- SiO2 (C2): DFT (PBE) effective mass of electrons 0.58 m_e [lab value: SiO2 (amorphous): electron mass = 0.5 m_e (film, tunnelling effective mass, thermally grown thin oxide, Fowler-Nordheim tunnelling)]
- lead(II) zirconate (PbZrO3) (P4mm, #99), +2% biaxial strain parallel to (001), zero out-of-plane strain: rev-vdW-DF2 effective mass of electrons 0.34 m_e
- Zn4Cd2S3Te3 (Cm, #8), +3% biaxial strain parallel to (001), zero out-of-plane strain: DFT (PBE) effective mass of electrons 0.08 m_e
- CaH12O6Br2 (P321, #150), uniaxial strain ε = +0.5% along [0001]: vdW-DF-cx effective mass of electrons 0.40 m_e
- BiAg2O3 (Pc, #7), +3.38% shear, axes [100] and [010]: DFT (r2SCAN) effective mass of electrons 1.86 m_e
- CuCsF2 (R-3m, #166): revPBE effective mass of electrons 0.51 m_e
- MgI2O6 (P2_1, #4), +6.75% shear, axes [010] and [001]: DFT-LDA (remark: doubtful: the k-points may have missed a band edge, or a crossing of bands) effective mass of electrons 2.24 m_e
- Mo4SSe7 (Pm), +2.4% uniaxial strain along [100]: PBE+D3(BJ) (remark: doubtful) effective mass of electrons 0.60 m_e
- SnBa5O6, two-dimensional (2D) nanosheet, constrained to the Pb5SnO6 lattice: DFT (PBE) (remark: doubtful: the gap is so narrow that the bands may be inverted) effective mass of electrons 1.30 m_e
- 2H-tungsten(IV) selenide (P6_3/mmc, #194), under biaxial strain of +1.5% in the (0001) plane: rev-vdW-DF2 effective mass of electrons 0.52 m_e
- GaAl3O6 (R-3): DFT (PBEsol) effective mass of electrons 0.35 m_e
- cubic calcium difluoride: DFT (PBEsol) effective mass of electrons 0.55 m_e
- magnesium titanium trioxide (MgTiO3) (R-3, #148), constrained to the MgSnO3 lattice: DFT (PBE) (remark: doubtful) effective mass of electrons 3.43 m_e
- AsBiO4 (Cmcm, #63): DFT (PBE) effective mass of electrons 0.50 m_e
- ZnMgCl4 (Cmmm, #65): DFT (PBE) effective mass of electrons 0.38 m_e
- Ge2SeTe, two-dimensional (2D) nanosheet: r2SCAN+rVV10 (remark: doubtful) effective mass of electrons 0.59 m_e